Simulation summary

With r2SCAN, we obtain for Mn$_{4}$NH$_{3}$ (space group Pm-3m) a rigidity modulus of 75 GPa and a Young's modulus of elasticity of 183 GPa. With r2SCAN, we obtain for Sc2WCoOs4B2 (space group P4/mbm) a rigidity modulus of 150 GPa and a Young's modulus of elasticity of 382 GPa. Calculations on BeO (beryllium oxide) (space group P6$_{2}$22) with r2SCAN yield a rigidity modulus of 150 GPa and a Young's modulus of elasticity of 371 GPa. In experiments on BeO (P63mc), the shear modulus is 165 GPa (polycrystal, 293 K). In experiments on BeO (phase not stated), the Young's modulus is 345 GPa (substrate ceramic with traces of glass). With r²SCAN+rVV10, we obtain for SnHgMn$_{2}$ (space group C2/m) a rigidity modulus of 22 GPa and a Young's modulus of elasticity of 59 GPa. With r²SCAN+rVV10, we obtain for Ca$_{2}$SBr$_{2}$ (space group R-3m) a rigidity modulus of 14 GPa and a Young's modulus of elasticity of 36 GPa. Calculations on Au$_{2}$CaSrAs$_{2}$ (space group P-3m1) with r2SCAN yield a rigidity modulus of 34 GPa and a Young's modulus of elasticity of 88 GPa. Calculations on 1T'-TaTe2 (space group C2/m) with r²SCAN+rVV10 yield a rigidity modulus of 26 GPa and a Young's modulus of elasticity of 65 GPa. With PBEsol, we obtain for BeFe$_{2}$ (space group Cmcm) a rigidity modulus of 87 GPa and a Young's modulus of elasticity of 226 GPa. Calculations on NiTi7N8 (space group P21/m) with r2SCAN yield a rigidity modulus of 106 GPa and a Young's modulus of elasticity of 281 GPa. With r2SCAN, we obtain for NbZrSe (space group P4/nmm) a rigidity modulus of 38.8 GPa and a Young's modulus of elasticity of 96 GPa. Calculations on cubic tantalum carbide with r2SCAN yield a rigidity modulus of 232 GPa and a Young's modulus of elasticity of 567 GPa. As measured, it has a shear modulus of 220 GPa (B1, 300 K) and a Young's modulus of 560 GPa. Calculations on B1 calcium selenide with r2SCAN yield a rigidity modulus of 36 GPa and a Young's modulus of elasticity of 88 GPa. With r²SCAN+rVV10, we obtain for VPS$_{3}$ (vanadium phosphorus trisulfide) (space group Pnnm) a rigidity modulus of 47 GPa and a Young's modulus of elasticity of 113 GPa. Calculations on AlNaTe$_{2}$ (space group I-42d) with r2SCAN yield a rigidity modulus of 8 GPa and a Young's modulus of elasticity of 21 GPa. With r2SCAN, we obtain for Os$_{2}$V (space group I4$_{1}$/amd) a rigidity modulus of 148 GPa and a Young's modulus of elasticity of 387 GPa. Calculations on MoW$_{2}$MgN$_{6}$ (space group R3m) with PBEsol yield a rigidity modulus of 220 GPa and a Young's modulus of elasticity of 536 GPa.